Calculated properties

Heusler NbRu2Al, platinum on the ruthenium site (PtRu), 1-in-16 replacement / DFT-PBEsol / density of states within about 0.4 eV of the Fermi level 0.380 states/eV per atom